DFT results

[r2SCAN+rVV10] octafluorocyclobutane adsorbed on Si0.5Ge0.5(100)-(2×1), with one Cl on each dimer atom, coverage 0.82 × 10¹⁴ cm⁻², molecular state (remark: one random arrangement of the alloy): closest nonbonded contact between adsorbate F and surface Cl = 3.17 Å